DFT results

CrFe<sub>2</sub>Co (I-4m2) by MACE-MPA-0 (machine-learned potential) → bulk modulus 135 GPa
Ag<sub>4</sub>Sn (C2/m) by HSE06 → bulk modulus 83 GPa
Hf<sub>3</sub>VCo<sub>4</sub> (P4/mmm) by PBEsol → bulk modulus 163 GPa
Au5NiP (P4/mmm) by PET-OMat-S (machine-learned potential) → bulk modulus 119 GPa
InAlPBi (P3m1) by PBEsol+D3 → bulk modulus 54 GPa
Ag<sub>4</sub>Cu<sub>3</sub>Al (I4/mmm) by PBEsol → bulk modulus 132 GPa
TiWMoCo (Imm2), on the lattice of TiNbMoCo by PBEsol → bulk modulus 190 GPa
Y<sub>2</sub>MgAl (P4/mmm) by PET-OMat-S (machine-learned potential) → bulk modulus 50 GPa
Cs<sub>2</sub>I<sub>3</sub>BrF<sub>2</sub> (I4mm) by N12 → bulk modulus 10 GPa
Sc<sub>2</sub>HfIn (P4/mmm) by HSE12s → bulk modulus 78 GPa
MgHgZn2O4 (I-42m) by MACE-MPA-0 (machine-learned potential) → bulk modulus 105 GPa
Co<sub>2</sub>NiAl<sub>2</sub> (R3m) by PET-OMat-S (machine-learned potential) → bulk modulus 158 GPa
Fe<sub>2</sub>Pt<sub>3</sub>Ni<sub>7</sub> (C2/m) by PBEsol → bulk modulus 235 GPa
Ru<sub>8</sub>Ga (I4/mmm) by PET-OMat-S (machine-learned potential) → bulk modulus 254 GPa
ordered Ge<sub>1.5</sub>Si<sub>1.5</sub>N<sub>4</sub> (P-6) by PET-OMAD-S (machine-learned potential) → bulk modulus 204 GPa
ordered CaAl<sub>1.5</sub>Ga<sub>0.5</sub>Se<sub>4</sub> (Pm) by MACE-MPA-0 (machine-learned potential) → bulk modulus 35 GPa
Ti<sub>2</sub>TaAl (P4/mmm) by EAM (force field) (remark: doubtful: it relaxed to a cell whose proportions differ from the given one's by over 8%) → bulk modulus 97 GPa
Sr<sub>4</sub>SnS<sub>5</sub> (I4/m) by PET-MAD-S 1.6 (machine-learned potential) → bulk modulus 54 GPa
U<sub>2</sub>NiHgSn<sub>2</sub> (P-6m2) by PET-OMat-S (machine-learned potential) → bulk modulus 80 GPa
V<sub>2</sub>NbCo<sub>3</sub> (P4/mmm) by HSEsol (remark: doubtful: it relaxed to a cell whose proportions differ from the given one's by over 8%) → bulk modulus 203 GPa
KHgCl3 (Pm-3m) by r2SCAN → bulk modulus 34 GPa
Cs2ThI6 (Fm-3m, #225) by PET-OMat-S (machine-learned potential) → bulk modulus 7 GPa
ordered Zr<sub>0.75</sub>Ti<sub>0.25</sub>Bi (P3m1) by r2SCAN → bulk modulus 86 GPa
ZrMoSi (I4/mmm) by PET-OMat-S (machine-learned potential) → bulk modulus 172 GPa
HfCr<sub>3</sub>N<sub>2</sub> (P4mm) by r2SCAN (remark: doubtful) → bulk modulus 137 GPa
Ta<sub>4</sub>Ru (I4/m) by r2SCAN → bulk modulus 230 GPa
Ca<sub>2</sub>Ni<sub>3</sub>CuSiGe (P3m1) by MACE-MPA-0 (machine-learned potential) → bulk modulus 74 GPa
ordered K<sub>0.5</sub>Li<sub>1.5</sub>S (R-3m) by MACE-MPA-0 (machine-learned potential) → bulk modulus 27 GPa
ordered Ga<sub>1.75</sub>Al<sub>0.25</sub>PBi (R3m) by SevenNet-l3i5 (machine-learned potential) → bulk modulus 51 GPa
KSrP (P4/nmm) by PET-OMAD-S+D3(BJ) (machine-learned potential) → bulk modulus 22 GPa
Ta7Mo (R-3m) by PET-OMat-S (machine-learned potential) → bulk modulus 191 GPa
ordered HfGa<sub>0.5</sub>Al<sub>1.5</sub> (R-3m) by BEEF-vdW → bulk modulus 121 GPa